Simulation summary

compound & space group & system & functional & remark & result \\
\hline
CGaOY & R-3m & - & DFT (PBEsol) & - & hole mass (harmonic mean over directions) 0.291 m_e; shear modulus (Hill average) 98.48 GPa; Young's modulus (Hill average) 244.2 GPa; elastic constant C11 310.5 GPa; elastic constant C12 76.87 GPa \\
C12H10Cl2HgN2O4 & P-1 & - & HSE06+D3(BJ) & doubtful & hole mass (harmonic mean over directions) 1.970 m_e \\
CsLiSe & Cmcm & - & DFT (PBEsol) & - & hole mass (harmonic mean over directions) 1.178 m_e; shear modulus (Hill average) 5.08 GPa; Young's modulus (Hill average) 13.42 GPa; Poisson's ratio (Hill average) 0.320; longitudinal speed of sound in a polycrystal 2.440 km/s \\
CaPb2SSnTe3 & Pm & - & mTASK & doubtful & hole mass (harmonic mean over directions) 0.157 m_e \\
MoO6Sr3 & P21/c & biaxially strained by +2% in the (100) plane, cell otherwise fixed & DFT (PBEsol) & doubtful & hole mass (harmonic mean over directions) 4.337 m_e \\
C10H3Br2Cl2IN2 & P1 & at 1 GPa & PBEsol+D3(BJ) & doubtful & hole mass (harmonic mean over directions) 8.103 m_e \\
BeHg3S4 & P-43m & +2.4% equibiaxial strain in (001) & vdW-DF3-opt1 & doubtful: the gap is so narrow that the bands may be inverted & hole mass (harmonic mean over directions) 0.894 m_e \\
scheelite-type lanthanum orthoarsenate & - & - & DFT (PBEsol) & - & hole mass (harmonic mean over directions) 2.286 m_e \\